Calculated properties

vdW-DF3-opt2 predicts that orthorhombic GeSiC in #44 (+3% [100] uniaxial strain) has a density of states within about 0.2 eV of the Fermi energy of 0.035 states/eV per atom, an E$_{strain}$ of 8.794 meV per atom and a uniaxial normal stress (compression negative) of 6.609 GPa.
DFT-r2SCAN predicts that orthorhombic PtGe ((001) biaxial strain, ε = -1.5%) has a density of states within about 0.2 eV of the Fermi energy of 0.254 states/eV per atom, an E$_{strain}$ of 5.728 meV per atom and an average in-plane stress (tensile positive) of -3.697 GPa.
r²SCAN+D3(BJ) predicts that tetragonal IrIn$_6$ in #123 ((001) biaxial strain, ε = -1%) has a density of states within about 0.2 eV of the Fermi energy of 0.459 states/eV per atom, an E$_{strain}$ of 1.118 meV per atom and an average in-plane stress (tensile positive) of -0.815 GPa.
OFR2 gives tetragonal ZrCuGe in #129 a density of states within about 0.2 eV of the Fermi energy of 0.393 states/eV per atom.
DFT-HSE06 predicts that tetragonal Ca$_2$Ni in #140 has a density of states within about 0.2 eV of the Fermi energy of 0.464 states/eV per atom.
DFT (LDA) gives cubic Cd$_6$Ga$_2$N in #225 a density of states within about 0.2 eV of the Fermi energy of 0.351 states/eV per atom.
TPSS predicts that TaWMo2N4 in Amm2 has a density of states within about 0.2 eV of the Fermi energy of 0.429 states/eV per atom.
DFT-PBEsol predicts that MgAu3In2 in P-3m1 (remark: doubtful: it relaxed to a cell whose proportions differ from the given one's by over 8%) has a density of states within about 0.2 eV of the Fermi energy of 0.337 states/eV per atom, an isotropically averaged Drude plasma energy of 7.489 eV, a basal-plane Drude plasma energy ħω_p of 7.455 eV, a c-axis Drude plasma frequency of 7.557 eV, an orientationally averaged ρλ figure of merit of 10.66 10⁻¹⁶ Ω m² and a basal-plane resistivity scaling figure of merit (ρ$_{0λ}$) of 10.84 10⁻¹⁶ Ω m².
r²SCAN-L gives delta-Pd$_2$Al$_3$ in #164 a density of states within about 0.2 eV of the Fermi energy of 0.232 states/eV per atom.
DFT-PBEsol gives YTiGe in P4/nmm a density of states within about 0.2 eV of the Fermi energy of 1.071 states/eV per atom.
DFT-r2SCAN predicts that monoclinic Pt$_3$TeS$_5$ in #8 (+3% axial strain along [010] at fixed cross-section) has a density of states within about 0.2 eV of the Fermi energy of 0.074 states/eV per atom.
r²SCAN+SOC gives rhombohedral SrNiAuCd in #160 (under biaxial strain of +4.5% in the (11-20) plane, other dimensions fixed) a density of states within about 0.2 eV of the Fermi energy of 0.487 states/eV per atom and an average v$_F$ of 5.207 10⁵ m/s.
DFT-PBEsol predicts that orthorhombic Ir$_3$Pd$_3$Ge$_2$Si in #38 has a density of states within about 0.2 eV of the Fermi energy of 0.477 states/eV per atom.
DFT-r2SCAN gives trigonal AuCuAg in #156 a density of states within about 0.2 eV of the Fermi energy of 0.275 states/eV per atom, an isotropically averaged Drude plasma energy of 8.188 eV, a basal-plane Drude plasma energy ħω_p of 8.304 eV, a c-axis Drude plasma frequency of 7.951 eV, an orientationally averaged ρλ figure of merit of 9.137 10⁻¹⁶ Ω m² and a basal-plane resistivity scaling figure of merit (ρ$_{0λ}$) of 9.013 10⁻¹⁶ Ω m².
HSE03 predicts that rhombohedral GeSi$_7$C$_2$ in #160 (under biaxial strain of -3% in the (0001) plane, other dimensions fixed) has a density of states within about 0.2 eV of the Fermi energy of 0.092 states/eV per atom, an E$_{strain}$ of 23.82 meV per atom and an average in-plane stress (tensile positive) of -7.814 GPa.
DFT-r2SCAN predicts that orthorhombic LaYPtCu in #38 (same cell size and shape as LaYPtPd) has a density of states within about 0.2 eV of the Fermi energy of 0.747 states/eV per atom, an average v$_F$ of 4.064 10⁵ m/s, an isotropically averaged Drude plasma energy of 4.090 eV and an orientationally averaged ρλ figure of merit of 13.80 10⁻¹⁶ Ω m².
DFT (LDA) gives rhombohedral InGa$_4$P$_2$Sb$_3$ in #160 a density of states within about 0.2 eV of the Fermi energy of 0.036 states/eV per atom.
LDA (VWN) gives cubic BaMoO$_3$ ((001) biaxial strain, ε = +3.6%) a density of states within about 0.2 eV of the Fermi energy of 0.426 states/eV per atom.
MS2 gives cubic Pd$_2$AgZn in #225 (at 4 GPa) a density of states within about 0.2 eV of the Fermi energy of 0.172 states/eV per atom and an average v$_F$ of 10.12 10⁵ m/s.
SCAN+rVV10 gives cubic Ra$_2$LaMoO$_6$ in #225 ((001) biaxial strain, ε = -1.5%) a density of states within about 0.2 eV of the Fermi energy of 0.390 states/eV per atom, an E$_{strain}$ of 7.415 meV per atom and an average in-plane stress (tensile positive) of -4.822 GPa.
SCAN gives tetragonal CaPtCN in #129 a density of states within about 0.2 eV of the Fermi energy of 0.181 states/eV per atom.
WC gives tetragonal PtAu$_2$Zn in #119 a density of states within about 0.2 eV of the Fermi energy of 0.250 states/eV per atom and an average v$_F$ of 10.40 10⁵ m/s.
vdW-DF gives Heusler MgNi$_2$In a density of states within about 0.2 eV of the Fermi energy of 0.633 states/eV per atom and an average v$_F$ of 5.498 10⁵ m/s.
DFT-HSE06 gives CaSn4 in I4/mmm a density of states within about 0.2 eV of the Fermi energy of 0.450 states/eV per atom.
DFT-r2SCAN gives tetragonal NiAg$_2$In in #139 a density of states within about 0.2 eV of the Fermi energy of 0.425 states/eV per atom.
HISS predicts that YAu2In in Fm-3m (on the lattice of ZrAu2In) has a density of states within about 0.2 eV of the Fermi energy of 0.301 states/eV per atom.
WC gives hexagonal ScNiZn$_4$ in #187 (same cell size and shape as YNiZn$_4$) a density of states within about 0.2 eV of the Fermi energy of 0.585 states/eV per atom.
mBEEF predicts that tetragonal Sr$_2$ZnAl$_7$ in #115 has a density of states within about 0.2 eV of the Fermi energy of 0.213 states/eV per atom.
DFT (LDA) gives tetragonal WPd$_3$ in #139 (at 5 GPa) a density of states within about 0.2 eV of the Fermi energy of 0.655 states/eV per atom and an average v$_F$ of 3.947 10⁵ m/s.
optB86b-vdW predicts that tetragonal ZrTaV$_2$Ge$_2$ in #99 has a density of states within about 0.2 eV of the Fermi energy of 0.432 states/eV per atom.
TM gives tetragonal LaPtGeN in #129 a density of states within about 0.2 eV of the Fermi energy of 0.352 states/eV per atom.
r²SCAN+SOC gives PbGe in Imm2 a density of states within about 0.2 eV of the Fermi energy of 0.120 states/eV per atom.